Calculations on a surface Hf atom (bonded to 6 O, and to N of the adsorbate; 1.8 Å below the adsorbate-free surface's top heavy atom) beside intact adsorbed SiH3(NMe2) on (1̄11)-oriented monoclinic HfO₂ after surface hydroxylation (2.3 × 10¹⁴ terminal and 2.3 × 10¹⁴ bridging OH groups/cm²) (adsorbed at a surface density of 0.76 × 10¹⁴ per cm²) with r2SCAN ΔSCF on r2SCAN+rVV10 geometries (remark: its lab check passed, but had no case like this; its calibration, in a metal, may not carry over; less sure for a transition metal in a compound) yield a core-level Hf 4f7/2 binding energy (from the vacuum level of the adsorbate-free surface, calibrated to one measured line) of 21.43 eV.